formula & case & theory & remark & result \\
\hline
Si(110) surface with all other sites capped by H & band of the Si-H stretch of SiH2 bonded to Cl and Ge (2 modes per cell) at the reacting site before the step SiH2Cl* → SiH* + HCl(g) (at two bonded surface atoms (Ge-SiH2Cl and Ge-H)), in-plane cell area of 1.3 nm² & rev-vdW-DF2 & not checked against measurements & surface-normal component of the infrared intensity per cell 4.7 km/mol \\
a-SiO2 terminated by OH at an areal density of 4.1 nm⁻² & band of the symmetric Si-C stretch of CH3 bonded to Si (mixed with the motion of the slab's own bonds; one mode per cell) at the reacting site before the step O-H* + O-SiMe2(NMe2)* → (O)2SiMe2* + HNMe2 (earlier: SiMe2(NMe2)2 binds at O-H and loses NMe2 as HNMe2), in-plane cell area of 1.5 nm² & PBEsol & not checked against measurements; one small patch, and a learned potential made the glass; less sure, as it couples to atoms that were held; rough, from few k-points & in-plane IR intensity per cell (x + y) 140 km/mol \\